SevenNet-l3i5 (machine-learned potential) run on ZrHf2O6 (space group Immm) finished: volume = 11 Å³/atom